DFT results

According to r2SCAN+rVV10, a two-dimensional crystal of trigonal WSSe (space group P3̄m1) (thickness of 2 layers) has an electron affinity (EA) of 3.5 eV.
At the HSE06+D3(BJ) level, the (11-20) surface of LiInTe2 (space group P3m1) (9.0 Å film) shows an electron affinity (EA) of 4.2 eV.
At the HSE06@PBE level, the (112̄0) face of trigonal YAgSe₂ (space group P3m1) (6.2 Å thick) shows an electron affinity (EA) of 3.4 eV.
According to GGA-PBEsol, the (100) face of tetragonal BVS₄ (space group I4̄) (10.1 Å thick) has an electron affinity (EA) of 5.1 eV.
At the LDA level, the (001) face of moganite (silica) (space group C2/c) (13.7 Å thick) shows an electron affinity (EA) of 5.0 eV. In the lab, SiO2 (amorphous) shows an electron affinity of 0.9 eV (300 K, approximate).
According to PBE+D3(BJ), a sheet of alpha-MgCl2 (space group R-3m) (1 layer) has an electron affinity (EA) of 2.2 eV.
According to PBE+D3(BJ), a two-dimensional crystal of trigonal magnesium alanate (MgAl₂H₈) (space group P3̄m1) (1L nanosheet) has an electron affinity (EA) of 3.1 eV.
According to TPSS, the (001) surface of rock-salt AgCl (space group Fm-3m) (16.3 Å film) has an electron affinity (EA) of 4.3 eV. In the lab, AgCl (Fm-3m) shows an electron affinity of 3 eV.